We ran DD-PBE0 on nitrogen substituting for oxygen in amorphous InGaZnO4 with a low density of 5.53 g/cm³ (O site with Zn–O = 1.96 Å and In–O = 2.05, 2.07 Å before defect formation) (remark: a learned potential made the glass; not checked against measurements, and a related check on crystals missed; one site in one model; includes a lasting rearrangement of the glass) and found that its charge-state transition level (+/-) under the CBM is 1.54 eV and its charge-state transition level (+/-) referenced to the VBM is 1.95 eV.